Calculated properties

r²SCAN predicts that He trapped at a vacancy of Al in RuAl (space group Pm-3m) (He next to 7 Al and 7 Ru, one Ru atom moved from its own site to a site of Al) has a vibrational energy ħω of He in the fixed host (lowest of three modes) of 54 meV, a vibrational energy ħω of He in the fixed host (middle of three modes) of 54 meV and a vibrational energy ħω of He in the fixed host (highest of three modes) of 59 meV.
r²SCAN predicts that He migration by the interstitial mechanism in Cu (space group Fm-3m) (at the highest saddle for diffusion in three dimensions, He next to 3 Cu) has a vibrational energy ħω of He in the fixed host (lower of two modes across the path) of 65 meV and a vibrational energy ħω of He in the fixed host (higher of two modes across the path) of 65 meV.